silicon dioxide (SiO2) [No. 122], uniaxially strained by +3% along [110], zero transverse strain
functional: DFT (r2SCAN)
mean distance to the nearest neighbour: 1.613 Å
shortest distance from Si to its first shell of neighbours: 1.613 Å
longest distance from Si to its first shell of neighbours: 1.613 Å